Calculated properties

At the PBEsol+D3(BJ) level, AlB2Sb3 (No. 187) (remark: doubtful: it includes the strain energy of another functional's geometry) shows a formation enthalpy of 0.6 eV atom⁻¹.